DFT results

AM05 run on YScN2(110) surface in #123, slab thickness = 7.0 Å (remark: doubtful: the gap is so narrow that the bands may be crossed or inverted) finished: calculated minimum vertical band gap = 0.028 eV